Calculated properties

* dissociation of adsorbed SiCl₃ into adsorbed SiCl₂ and Cl on Mo(110): RPBE//rev-vdW-DF2 (remark: the saddle is mainly another motion than the bond's breaking) activation barrier from the adsorbed reactant 0.03 eV
* the reaction cyclo[C(C(CH)(CH3))CCHC(CH3)(O)CHCH]* → cyclo[C(C(C)(CH3))CCHC(CH3)(O)CHCH]* + H* on Ru(10-11): rev-vdW-DF2 (remark: this method missed its lab check) activation barrier from the adsorbed reactant 0.58 eV
* dissociation of adsorbed Al(CH₃)Cl into adsorbed Al(CH₃) and Cl on Rh(111): r2SCAN+rVV10//rev-vdW-DF2 (remark: the same calculation in rev-vdW-DF2 missed its lab check; the saddle is mainly another motion than the bond's breaking; the slab's lower magnetic state isn't used) activation barrier from the adsorbed reactant 0.11 eV